DFT results

- an extra Rh atom in densified amorphous SiO2, charge +1, mean over cells' lowest sites: r²SCAN (remark: this method missed its lab check; the glass is a bond-switching model) nearest-neighbour distance from Rh 2.36 Å